First-principles data

tetragonal Pb3Te5Zn2 (space group I-4m2) / r2SCAN / electron effective mass m* 1.17 mₑ
cubic CoGaPdTi (space group F-43m) / MACE-MPA-0 (machine-learned potential) (remark: doubtful: the cell is unstable against strain in DFT) / Voigt–Reuss–Hill shear modulus 25.04 GPa / Hill-averaged Young's modulus 71.71 GPa / elastic stiffness c11 176.5 GPa / elastic stiffness c12 175.7 GPa / elastic stiffness c44 81.51 GPa / Poisson's ratio from the Hill-averaged bulk and shear moduli 0.432
tetragonal In4Sc3Y (space group I4/mmm) / SevenNet-l3i5 (machine-learned potential) (remark: without LO-TO splitting) / ω_max(Γ) 185 cm⁻¹
KNaTa2O6 (space group Fm-3m) / MGGAC / electron effective mass m* 0.42 mₑ
tetragonal Cu2Zr3 (space group I4/mmm) / r2SCAN / cell parameter a 3.270 angstrom / unit-cell parameter c 17.26 angstrom / mass density 7.210 g/cc / mean nearest-neighbour distance 2.782 angstrom
tetragonal BInN2 (space group P-4m2) / HSE06 / computed band gap 2.0 eV
orthorhombic MnNb2Ta (space group Immm) / LDA / enthalpy of formation 0.0 eV/atom
BeCdSSe (space group Pmm2) / PBEsol (remark: without LO-TO splitting) / ω_max(Γ) 512 cm⁻¹
tetragonal Ca2F2Fe2OS2 (space group I4/mmm) / HSE06 / magnetic moment per atom 0.9 Bohr magnetons per atom
monoclinic CaO6P2 (space group C2/m) / PBEsol / mass density 2.744 g/cc / mean nearest-neighbour distance 1.608 angstrom / cell parameter a 10.76 angstrom / unit-cell parameter b 3.731 angstrom / unit-cell parameter c 6.098 angstrom / angle between the a and c axes of the conventional cell 101.7 ° [experiment: CaO6P2 (amorphous): density 2.69 g/cm³ (melt-derived metaphosphate glass)]
tetragonal Ba2Hf2O7Sr (space group I4/mmm) / HLE16 / average high-frequency dielectric constant 3.906 / zero-frequency electronic refractive index (directional average) 1.976 / linear birefringence (e-ray index minus o-ray index) 0.016
trigonal ordered Hg0.75Zn0.25S0.75Se0.25 (space group P3m1) / Stillinger-Weber (force field) / elastic stiffness c44 21.62 GPa / Poisson's ratio from the Hill-averaged bulk and shear moduli 0.348 / longitudinal wave velocity of the polycrystalline aggregate 3.841 km s⁻¹ / aggregate shear-wave velocity VS 1.854 km s⁻¹ / Debye characteristic temperature from elastic data 214.1 K
rhombohedral InO2Sb (space group R-3m) / LDA / lowest ω_opt(Γ) (< 0 if imaginary) 75.15 cm⁻¹
cubic Al4As3Bi (space group P-43m) / HSE06 (remark: doubtful: it includes the strain energy of another functional's geometry) / enthalpy of formation -0.4 eV/atom
trigonal Al8La3Sr (space group P3m1) / r2SCAN / density of states within about 0.4 eV of the Fermi energy 0.568 states/eV per atom
cubic Cu6In2N (space group Fm-3m) / PBEsol / enthalpy of formation 0.2 eV/atom